Computed values

[r2SCAN with HSE06's shift] amorphous Si44Se56 (at.%) (remark: a learned potential made the glass; this method failed a lab check: Tauc gap, between like materials): theoretical Tauc bandgap E_g = 2.20 eV
[r2SCAN+rVV10] amorphous Hf79Al21 oxynitride with 7% N (remark: a learned potential made the glass): ρ = 8.529 g/cm3, Young's modulus of elasticity = 151 GPa, mean cationic coordination number ⟨CN⟩ = 5.99, mean bond length = 2.061 Å, energy of formation ΔE_f = -3.47 eV per atom
[r2SCAN with HSE06's shift] amorphous La0.62Hf0.38O1.449N0.161 (remark: a learned potential made the glass): theoretical Tauc bandgap E_g = 3.96 eV, index of refraction at 633 nm = 2.138
[r2SCAN with HSE06's shift] amorphous (In2O3)0.333(GeO2)0.4(SiO2)0.267 (remark: a learned potential made the glass): theoretical Tauc bandgap E_g = 3.17 eV, index of refraction at 633 nm = 1.859